DFT results

When V4SiSe8 [No. 216] is calculated with r2SCAN, the bulk modulus B is 57 GPa.
When Ba(OH)I·4H2O [P-1] is calculated with r²SCAN+rVV10, the bulk modulus B is 28 GPa.